Calculated properties

We ran DFT-PBE on tetragonal ordered Hf<sub>0.5</sub>Zr<sub>0.5</sub>N (P4/mmm, tetragonal) and found that its density of states within about 0.2 eV of the Fermi level is 0.313 states/eV per atom and its mean Fermi velocity is 10.10 10⁵ m/s. We ran GW (G0W0 from PBEsol) on orthorhombic SnTiPb<sub>2</sub>O<sub>6</sub> (Pmm2, orthorhombic) (under 8 GPa pressure) and found that its calculated smallest direct gap is 3.979 eV.